First-principles data

Calculations on Cr_Zr (8-fold site) in D88 Zr5Si3 (10% Cr) with HSE06 yield an average DOS within approximately ±0.4 eV of the Fermi level of 0.371 states/eV per atom.